{"compound": "gallium nitride", "system": "F_N–Cd_Ga pair, charge -1, atom: Ga with 1 F at 1.88 Å and 3 N at 1.90 to 1.92 Å, 1.9 Å from the defect", "method": "PBEsol ΔSCF on r2SCAN geometries", "remark": "such values missed their lab check, which had only other elements", "Ga 2p core-level binding energy shift from the defect-free crystal [eV]": 0.16}
{"compound": "clean (110)-oriented RuAl surface", "system": "N atom (bonded to 2 C and Hf) of intact adsorbed HfCp(NMe2)3, adsorbed at a surface density of 1.00 × 10¹⁴ per cm²", "method": "PBEsol ΔSCF on r2SCAN+rVV10 geometries", "remark": "not checked against measurements; partly dissociated, with a bond stretched by over 18%; at best metastable, as a reacted form is lower; the hole is probably overscreened in this small cell; a charge-transfer final state, so the main line may lie higher", "core-level N 1s binding-energy shift (relative to N bonded to 2 C and Hf in gaseous HfCp(NMe2)3, a mean over 3 such atoms, after adding the adsorbate-free surface's work function) [eV]": -0.23}